Calculated properties

Task: estimate the CCSD(T) with measured sublimation enthalpies result for deposition of solid Mo from gaseous Mo(CH2CHCH2)4 and O2 by Mo(CH2CHCH2)4 + 6 O2 → Mo + 12 CO + 10 H2, with all other species gaseous.
Answer: change in enthalpy on reaction, ΔH, at 298 K -17.59 eV

Task: estimate the HSE06-D3(BJ)//r2SCAN+rVV10 result for the etch step *Ti + *OH + HF(g) → *Ti-F + H2O(g) (HF turning OH into H2O; once the site has reacted with 1 HF) on bare anatase TiO2(101) (in-plane supercell area: 1.16 nm2) (remark: not checked against measurements; a better way to the gas may need less; the barrier may be largely the molecule's release from another site).
Answer: largest cumulative energy rise from any state to a later one on the reaction and desorption pathway 0.90 eV

Q: What does RPBE ΔSCF on r2SCAN+rVV10 geometries give for a Br atom (bonded to H, and to Ru of the surface) of intact adsorbed HBr on clean Ru(0001) surface (areal coverage of 0.99 per square nanometer) (remark: not checked against measurements; at best metastable, as a reacted form is lower)?
A: The Br 3d5/2 BE shift (after adding the work function of the surface without adsorbates, reference: Br attached to H in HBr vapor) is -1.89 eV.

Q: What does harmonic transition-state theory on RPBE//rev-vdW-DF2 give for the elementary step CH2N* → CH2* + N* on the Si-terminated (210) surface of HfSi (cell with b < c < a)?
A: The log10 of the forward rate constant in s⁻¹ at 200 °C is -3.4, the log10 of the forward rate constant in s⁻¹ at 300 °C is -0.4, the log10 of the forward rate constant in s⁻¹ at 400 °C is 1.7 and the log10 kb (s⁻¹ per site, unit coverages) at 300 °C is -4.5.